Compound  Symmetry  Functional  Result
CuAlTeSe  I2_12_12_1  HSE06  calculated band gap 1.83 eV
RaCaFe4O7  Cc  derived from the RPA on the spins' coupling (on r2SCAN+U's orbitals)  lead of the best antiparallel order over parallel spins by the RPA 141 meV per magnetic atom